Calculated properties

monoclinic HfO2 (P21/c, No. 14), barium-for-hafnium substitution adjacent to a fluorine-for-oxygen substitution (BaHf–FO), O site type: 3 × Hf at mean 2.08 Å, spin polarization 1 μB at q = -2 and 0 μB at q = -3 | r2SCAN meta-GGA (remark: it has rearranged away from the named sites; one charge is never the lowest (negative U); one charge would lose its carrier to a band; the host also self-traps holes; such values missed their lab check) | 0 K emission peak width (FWHM) for capture of a VBM hole by the -3 charge state: 0.47 eV
gaseous C6H5Br, name: bromobenzene | binary-encounter-Bethe (BEB) theory on G0W0 levels//ωB97X-D3(BJ) (remark: not checked against measurements) | electron impact energy at maximum σ_ion: 69 eV
bare α-quartz SiO2(0001) closed by siloxane bridges, etch step (*O)SiF3 + Cl2(g) → *OCl + SiClF3(g) (Cl2 breaking the last Si-O back bond; once the site has reacted with 3 HF), cell area 1.44 nm² | HSE06-D3(BJ)//r2SCAN+rVV10 with a ωB97M-V cluster correction (remark: r2SCAN+rVV10 missed its lab check on barriers; a lower path may exist) | reaction barrier measured from the adsorbed initial state: 3.41 eV | transition state energy ETS referenced to the free reactants: 3.17 eV | E(TS) − E(adsorbed products): 2.02 eV | overall activation energy (maximum energy rise from any state to any later state, desorption included): 3.41 eV
diamond (C), substitutional germanium atom adjacent to a substitutional magnesium atom (GeC–MgC), spin-1/2 center with charge +1, near-Cs symmetry | HSE06 hybrid DFT | summed spin population Σρ(C): 0.98 electrons | summed spin population Σρ(Ge): -0.01 electrons | summed spin population Σρ(Mg): 0.03 electrons
ordered Hf0.5Zr0.5O2 (Pc, No. 7), gallium-for-hafnium substitution adjacent to an yttrium-for-zirconium substitution (GaHf–YZr), alloy with ordered site occupancies, energetically preferred defect structure taken separately for each charge | HSE06 hybrid DFT (remark: not checked against measurements) | lowest principal elastic dipole moment at charge 0 (positive sign: defect expands the lattice): 6.2 eV | P2 (q = 0), elastic dipole tensor eigenvalue with P1 ≤ P2 ≤ P3 (positive for expansion): 13.7 eV | largest eigenvalue of the defect force-dipole tensor at charge 0 (positive when the defect expands the lattice): 15.8 eV
Ta (Im-3m, No. 229), Sc_Ta at the 1/2⟨111⟩ edge dislocation, dislocation with b = 1/2⟨111⟩ lying along ⟨112⟩ in the (110) slip plane, defect–image distance 8.0 Å along the line | DFT (PBEsol) (remark: the same calculation in r2SCAN missed its lab check) | Eb to the dislocation, positive if attractive: 0.68 eV
reaction Ru(EtCp)(dmpd)* → Ru(EtCp)* + dmpd* on Ru(10-15) precovered with 5.9 O per nm², 1.69 nm² cell, dmpd: 2,4-dimethylpentadienyl | rev-vdW-DF2 (remark: this method missed its lab check on clean surfaces' barriers; the barrier may be far too high, as the path may not begin at the reactant's lowest pose; the layer rearranges into a higher form than its reference, and a lower one may exist; the search may have missed a lower arrangement of the layer; the clean surface was searched harder than the layer) | ΔEa,app (covered − clean), with gas-phase reference states: 1.62 eV
reaction CH3OH* → CH3* + OH* on Mo(321) precovered with 1.2 PhEt per nm², 1.67 nm² cell, PhEt: ethylbenzene | optB88-vdW//rev-vdW-DF2 (remark: the same calculation in rev-vdW-DF2 missed its lab check on clean surfaces' barriers) | transition-state energy relative to the adsorbed reactant: 0.77 eV | Ea,rev (from separately adsorbed products): 3.15 eV
ZrB2 (P6/mmm, No. 191), calcium diffusion via vacancies, at a Zr lattice site with a paired Zr vacancy, rich limits bounded by the pure elements or by spontaneously forming vacancies, no competing compounds included | r2SCAN meta-GGA (remark: this method missed its lab check; may not be converged with the cell's size; diffusion in real samples may be far faster) | Q with thermal equilibrium vacancies (Zr-rich limit): 11.22 eV | Q with thermal equilibrium vacancies (B-rich limit): 8.02 eV
the aqueous equilibrium [In(C6H4O2)2(H2O)2]⁻ + C6H4O2²⁻ ⇌ [In(C6H4O2)3]³⁻ + 2 H2O, ligand, in any protonation state: catecholate | ωB97M-V/SMD//B3LYP-D4 with no outer waters (remark: this method missed its lab check; the method's mean absolute error on like measurements is 9.3 log units) | log₁₀ K_bind (25 °C): 20.2 | ΔG°_rxn(25 °C): -115.5 kJ mol⁻¹
wurtzite GaN (P63mc, No. 186), fluorine-for-nitrogen substitution adjacent to a sulfur-for-nitrogen substitution (FN–SN), spin magnetic moments of 0 and 1 μB in charge states +3 and +2, respectively, metastable in charge state +3 | DD-r2SCAN (remark: one charge is never the lowest (negative U); the pair isn't bound at some charges; one vibration describes it poorly; such values missed their lab check) | HR factor, q = +3, starting at the q = +2 geometry: 52 | effective mode energy in charge state +3, one-dimensional +3/+2 configuration coordinate: 27 meV | effective mode energy in charge state +2, one-dimensional +3/+2 configuration coordinate: 30 meV | 0 K emission peak width (FWHM) for capture of a VBM hole by the +2 charge state: 0.48 eV
clean (100) surface of germanium with p(2×2) ordering of buckled dimers, Zr atom (bonded to 4 N, and to 2 Ge of the surface) of intact adsorbed Zr(NMe2)4, surface coverage 0.78 nm⁻² | r2SCAN ΔSCF on r2SCAN+rVV10 geometries (remark: not checked against measurements; less sure, as electrons probably drifted into a level that the hole pulls down; less sure for a transition metal in a compound) | Zr 3d5/2 BE shift from Zr bonded to 4 N in gaseous Zr(NMe2)4: 0.57 eV | final-state (screening) part of the Zr 3d5/2 shift (relative to Zr bonded to 4 N in gaseous Zr(NMe2)4): -2.18 eV
•N≡Ga3 dangling bond with an added F, near the interface of SiO2 on polar-face Al0.25Ga0.75N, interface 2 (SiO2 on N-polar Al0.25Ga0.75N(000-1)), 1.1 Å into the Al0.25Ga0.75N | TASK (remark: one site in one model; a lower structure may be missing; the passivant doesn't stay bonded at the defect; the defect moves or rebonds away from this site; the same calculation in HSE06 missed its lab check) | Et − Ev (-1/-2), Al0.25Ga0.75N: 2.00 eV
amorphous indium zinc oxide with an atomic In:Zn ratio of 1:2, O atom (bonded to 1 In and 3 Zn at 1.99 to 2.11 Å), defect-free, melt-quenched sample 4 | HSE06 on r2SCAN geometries (remark: such values missed their lab check; a learned potential made the glass; the sign means little, as η is near 1) | ¹⁷O C_Q: -2.80 MHz
amorphous 10:1:1 indium-gallium-zinc oxide, O atom (bonded to 3 In; 3.73 Å from the defect) at an O vacancy holding two H (charge +2; as one H on metal and a hydroxyl; the missing O was bonded to 3 In and 1 Ga; nearest metals Ga at 1.8 Å, In at 2.2 Å, In at 2.5 Å, In at 2.8 Å and In at 3.6 Å) | r2SCAN meta-GGA (remark: not checked against measurements; a learned potential made the glass; includes a lasting rearrangement of the glass; without the cell's charged background, about 0.2 eV higher per unit of positive charge; with the core hole its sign may differ) | initial-state contribution to the O 1s binding energy shift from the average over O atoms in the defect-free film: -0.48 eV | O 1s binding energy shift in the initial-state approximation, relative to the same atom without the defect: 0.18 eV
product complex (PC) for the abstraction Al(C2H5)3(g) + O(g) → Al(C2H4)(C2H5)2(g) + OH(g), S = 1 | PBE0-D3(BJ)//ωB97X-D3(BJ) (remark: not checked against measurements) | ΔH(298 K) relative to separated reactants: -294.2 kJ mol⁻¹